Computed values

With PBEsol on rescaled r2SCAN geometries, we obtain for the substitutional Ta-Ta pair on Cu sites in Cu in Fm-3m, #225 (periodic simulation cell of 108 sites) (remark: not checked against measurements; the interaction reaches far, so further shells and periodic images may matter; only an order of magnitude, with no vibrational entropy) a base-10 logarithm of the mass-action constant for pair formation at 100 °C (dilute solution, concentrations per host atom) of 3.6 and a base-10 logarithm of the mass-action constant for pair formation at 400 °C (dilute solution, concentrations per host atom) of 2.6.